DFT results

Q: What does MACE-MPA-0 (machine-learned potential) give for tetragonal As₂AuCuO₂Se₂ (space group P4̄m2, tetragonal)?
A: The formation energy is -0.3 eV/atom.

Task: estimate the r2SCAN result for Pd2P (space group Cmc21).
Answer: formation energy -0.4 eV/atom

Task: estimate the SOGGA result for trigonal AgAuCoSn₂ (space group P3m1, trigonal) (FM).
Answer: formation energy 0.0 eV/atom

Task: estimate the r2SCAN result for cubic AuNi₃Se (space group Pm3̄m, cubic).
Answer: formation energy 0.4 eV/atom

Q: What does r2SCAN give for MgZrPd (space group P-62m)?
A: The formation energy is -0.5 eV/atom.

Q: What does r2SCAN give for monoclinic HfNaTe₄Ti (space group Cm, monoclinic)?
A: The formation energy is -1.0 eV/atom.

Q: What does PBEsol give for BeAu2GeSe4 (space group Ama2)?
A: The formation energy is -0.1 eV/atom.

Q: What does r2SCAN give for HfTi2SiO8 (space group Pmmn)?
A: The formation energy is -3.3 eV/atom.

Task: estimate the r2SCAN result for tetragonal AuO₂SeTl₅ (space group P4/mmm, tetragonal) (remark: doubtful: two programs disagree under PBEsol).
Answer: formation energy -0.3 eV/atom

Q: What does BEEF-vdW give for Ni2Mo2Si3Ge (space group P4mm)?
A: The formation energy is -0.1 eV/atom.

Q: What does PET-OMat-S (machine-learned potential) give for VFeCo6 (space group P-6m2)?
A: The formation energy is -0.1 eV/atom.

Q: What does SevenNet-l3i5 (machine-learned potential) give for rhombohedral Al₄C₆Nb₃ (space group R3̄m, rhombohedral)?
A: The formation energy is -0.3 eV/atom.

Q: What does PBEsol give for rhombohedral Cd₂SSe₃Zn₂ (space group R3m, rhombohedral)?
A: The formation energy is -0.6 eV/atom.

Q: What does r2SCAN give for monoclinic CaS₃Zn₂ (space group C2/m, monoclinic)?
A: The formation energy is -1.2 eV/atom.

Task: estimate the r2SCAN+D3(BJ) result for Ti2HfMoC4 (space group C2/m).
Answer: formation energy -0.8 eV/atom

Task: estimate the PBEsol result for tetragonal AgBaHfNaS₄ (space group P4̄2c, tetragonal).
Answer: formation energy -1.3 eV/atom

Task: estimate the r2SCAN result for tetragonal NiPd₁₂Sn₃ (space group P4/mmm, tetragonal) (remark: doubtful: it includes the strain energy of another functional's geometry).
Answer: formation energy -0.3 eV/atom

Task: estimate the HSE06 result for orthorhombic NiSi₄Ti (space group F222, orthorhombic).
Answer: formation energy -0.2 eV/atom

Task: estimate the PBEsol result for monoclinic BiHfN₄Zr₂ (space group P2/m, monoclinic).
Answer: formation energy -1.0 eV/atom

Q: What does AM05 give for tetragonal AgAsCu₂Se₄ (space group P4̄2m, tetragonal)?
A: The formation energy is 0.1 eV/atom.

Task: estimate the r2SCAN result for monoclinic Al₂GaS₃ (space group C2/m, monoclinic) (remark: doubtful: it includes the strain energy of another functional's geometry).
Answer: formation energy -0.9 eV/atom

Q: What does MS-B86bl give for monoclinic Mg₅Ta₃Zr (space group C2/c, monoclinic) (remark: doubtful: it includes the strain energy of another functional's geometry)?
A: The formation energy is 0.2 eV/atom.

Q: What does r2SCAN give for Mg3Pb3Se5Te (space group P3m1)?
A: The formation energy is -0.9 eV/atom.

Q: What does SCAN+rVV10 give for SnH4 (space group I-43m)?
A: The formation energy is 0.3 eV/atom.

Q: What does PET-OMat-S (machine-learned potential) give for cubic GaIr₃ (space group Fm3̄m, cubic)?
A: The formation energy is 0.2 eV/atom.

Task: estimate the LDA result for tetragonal MoPt₂W (space group P4/mmm, tetragonal).
Answer: formation energy -0.3 eV/atom

Q: What does optB88-vdW give for Sn3S5Te (space group P3m1) (remark: doubtful: it includes the strain energy of another functional's geometry)?
A: The formation energy is -0.4 eV/atom.

Q: What does PBEsol give for Sc5YGaN7 (space group R3m)?
A: The formation energy is -1.8 eV/atom.

In the lab, GdC2 (I4/mmm) shows a formation enthalpy of -101.2 kJ/mol (298 K, solid-state galvanic cell).
Task: estimate the PBEsol result for GdC2 (space group C2/c).
Answer: formation energy -0.2 eV/atom

Q: What does PBEsol give for hexagonal Co₂Sn₄Y₃ (space group P6̄, hexagonal)?
A: The formation energy is -0.6 eV/atom.

Task: estimate the MACE-MPA-0 (machine-learned potential) result for rhombohedral Mo₇Ti₆ (space group R3̄m, rhombohedral).
Answer: formation energy 0.0 eV/atom

Task: estimate the r2SCAN result for tetragonal Ag₄Pt₅ (space group I4/m, tetragonal).
Answer: formation energy 0.0 eV/atom